Calculated properties

[DFT (r2SCAN)] rhombohedral LaAlO3 (R-3c), Cr on Al's site, in its lowest form at each charge (remark: rough, as the host's stress is far from linear; the supercell may bias an open shell's anisotropy; not checked against measurements): strain derivative of the defect formation energy, dE_f/dε, for biaxial tension in the (001) plane, q = +2, E_F at the VBM = -31 meV/%, rate of change of the formation energy with uniaxial-stress tensile strain along [100], q = +2, Fermi energy at the valence band edge, lowest value over orientations = -23 meV/%, formation energy change per unit tensile strain under [100] uniaxial stress, highest value over orientations, q = +2, E_F at the valence band maximum = 2 meV/%
[hybrid DFT (HSE06)] cubic Y2O3 (Ia-3), Hf on Y's site next to N on O's site, in its lowest form at each charge (remark: the supercell may bias an open shell's anisotropy; not checked against measurements): biaxial strain coefficient of the defect formation energy ((001) plane, tensile positive), lowest value over all orientations, charge state +1, Fermi energy at the valence-band edge = 45 meV/%, max. slope of formation energy vs. (001) biaxial tensile strain across orientational variants of the defect, q = +1, E_F = VBM = 51 meV/%, rate of change of the formation energy with uniaxial-stress tensile strain along [110], q = +1, Fermi energy at the valence band edge, lowest value over orientations = 0 meV/%, formation energy change per unit tensile strain under [110] uniaxial stress, highest value over orientations, q = +1, E_F at the valence band maximum = 36 meV/%
[DFT (r2SCAN)] monoclinic hafnium dioxide (P2_1/c), defect pair of a Si-on-Hf substitution and a Sn-on-Hf substitution, most stable geometry for each charge state (remark: the supercell may bias an open shell's anisotropy; not checked against measurements): strain derivative of the defect formation energy, dE_f/dε, for biaxial tension in the (001) plane, q = +1, E_F at the VBM = 126 meV/%, formation energy change per unit tensile strain under [100] uniaxial stress, q = +1, E_F at the valence band maximum = 49 meV/%
[DFT (r2SCAN)] corundum (aluminium oxide), defect pair of a Ge-on-Al substitution and a La-on-Al substitution, most stable geometry for each charge state (remark: the supercell may bias an open shell's anisotropy; not checked against measurements): strain derivative of the defect formation energy, dE_f/dε, for biaxial tension in the (001) plane, q = +2, E_F at the VBM = -455 meV/%, rate of change of the formation energy with uniaxial-stress tensile strain along [100], q = +2, Fermi energy at the valence band edge, lowest value over orientations = -168 meV/%, formation energy change per unit tensile strain under [100] uniaxial stress, highest value over orientations, q = +2, E_F at the valence band maximum = -146 meV/%
[hybrid DFT (HSE06)] rock salt magnesia, defect pair of a Sc-on-Mg substitution and a Ti-on-Mg substitution, most stable geometry for each charge state (remark: the supercell may bias an open shell's anisotropy; not checked against measurements): biaxial strain coefficient of the defect formation energy ((001) plane, tensile positive), lowest value over all orientations, charge state +1, Fermi energy at the valence-band edge = -104 meV/%, max. slope of formation energy vs. (001) biaxial tensile strain across orientational variants of the defect, q = +1, E_F = VBM = -100 meV/%, rate of change of the formation energy with uniaxial-stress tensile strain along [110], q = +1, Fermi energy at the valence band edge, lowest value over orientations = -68 meV/%, formation energy change per unit tensile strain under [110] uniaxial stress, highest value over orientations, q = +1, E_F at the valence band maximum = -28 meV/%
[hybrid DFT (HSE06)] alpha-quartz silicon dioxide (P3_221), defect pair of a C-on-O substitution and a K interstitial defect, most stable geometry for each charge state (remark: the supercell may bias an open shell's anisotropy; not checked against measurements): biaxial strain coefficient of the formation energy, (001) plane, tensile strain positive, charge state q = 0 = -107 meV/%, strain sensitivity of the defect formation energy under [100] uniaxial tensile stress, signed minimum over orientations (q = 0) = -71 meV/%, maximum ∂E_form/∂ε over orientations, uniaxial tension along [100] with lateral relaxation, charge state 0 = -30 meV/%
[DFT (r2SCAN)] bixbyite In2O3 (Ia-3), Mg on In's site next to N on O's site, in its lowest form at each charge (remark: the pair may not be bound; the supercell may bias an open shell's anisotropy; not checked against measurements): biaxial strain coefficient of the defect formation energy ((001) plane, tensile positive), lowest value over all orientations, charge state -1, Fermi energy at the valence-band edge = 3 meV/%, max. slope of formation energy vs. (001) biaxial tensile strain across orientational variants of the defect, q = -1, E_F = VBM = 31 meV/%, rate of change of the formation energy with uniaxial-stress tensile strain along [110], q = -1, Fermi energy at the valence band edge, lowest value over orientations = -3 meV/%, formation energy change per unit tensile strain under [110] uniaxial stress, highest value over orientations, q = -1, E_F at the valence band maximum = 11 meV/%